DFT results

the (110) Ag3 Pd1 Sc4 surface [P4/mmm] (7.1 Å slab) was studied in r²SCAN, where its average DOS within approximately ±0.2 eV of the Fermi level equals 0.961 states/eV per atom.